beta-Ge3N4 (P6_3/m), (0001) slab, 7.7 Å slab; TM; calculated lowest direct bandgap: 1.097 eV